First-principles data

With DFT (PBEsol), we obtain for the (11-20) surface of Al2PAs (P3m1) (9.9 Å film) a theoretical minimum vertical band gap of 1.770 eV.
Calculations on Bi₂Sr₂O₄BrCl (Amm2) with DFT (LDA) yield a formation enthalpy of -2.31 eV per atom.
Calculations on FeCo (P6̄m2) with DFT (PBEsol) (remark: doubtful) yield a largest atomic spin magnetic moment of 0.202 Bohr magnetons. Experiment gives FeCo (Pm-3m) an ordered moment of 2.8 μB (for Fe, ordered alloy, approximate, neutron diffraction and magnetization).
With DFT (PBEsol), we obtain for the (10-10) surface of Li5Al4 (P-3m1) (7.7 Å film) a DOS near E_F (about ±0.2 eV) of 0.347 states/eV per atom.
With DFT (r2SCAN), we obtain for Ga3Al2PAs4 (R3m) a formation enthalpy of -0.54 eV per atom.
With GLLB-SC, we obtain for HfSnO₄ (Cmmm) a theoretical max. energy gap near E_F of 4.886 eV and a theoretical gap between the highest occupied and lowest unoccupied levels of 4.886 eV.
Calculations on the (001) surface plane of zinc tin trioxide (ZnSnO₃) (C2/m) (7.7 Å film) with DFT (PBE) yield a VBM depth below vacuum of 7.68 eV.
With DFT (PBE), we obtain for a (110)-oriented Al₂PtCo surface (P4/mmm) (6.4 Å film) a mean nearest-neighbor separation of 2.512 Å, a distance between the top and bottom atomic planes of the slab of 4.382 Å and a minimum nearest-neighbour distance of 2.409 Å.
With HSEsol, we obtain for a neutral S antisite on the W site in a sheet of tungsten(IV) sulfide (WS₂) (36-atom cell) a theoretical max. energy gap near E_F of 0.900 eV and a theoretical gap between the highest occupied and lowest unoccupied levels of 0.900 eV.
Calculations on V₃Nb (Fm3̄m) with DFT (PBE) yield a cell volume per atom of 14.7 Å³ per atom.
Calculations on ZrGeSi₄N₈ (Pm) with DFT (PBE) yield a cell volume per atom of 12.0 Å³ per atom.
Calculations on SnCuAs₂ (I4̄2d) with DFT (r2SCAN) (remark: doubtful: it includes the strain energy of another functional's geometry) yield a formation enthalpy of -0.04 eV per atom.